First-principles data

An H atom (of a hydroxyl; nearest O at 0.993 and 1.61 Å; its O has Ga at 1.84 Å (which has 5 O), Zn at 1.93 Å (4 O)) at interstitial H (charge +1; as a hydroxyl; nearest metals Zn at 2.5 Å, Ga at 2.5 Å, Ga at 2.6 Å, Zn at 2.6 Å and Ga at 2.7 Å) in a-In–Ga–Zn–O with cation ratio In:Ga:Zn = 1:4:1 was studied in DFT (r2SCAN) (remark: such values missed their lab check, which had only other elements; a learned potential made the glass), where its ²H QCC (C_Q) equals 0.199 MHz and its electric field gradient asymmetry parameter equals 0.10.